[ωB97M-V//r2SCAN+rVV10] BuSH adsorbed on amorphous SiO2 with 4.1 F per nm², non-dissociative adsorption, θ = 0.69 nm⁻² (remark: not checked against measurements; one small patch, and a learned potential made the glass; the surface is metastable, as it has a lower form): E_slab+ads − E_slab − E_ads,free = -0.72 eV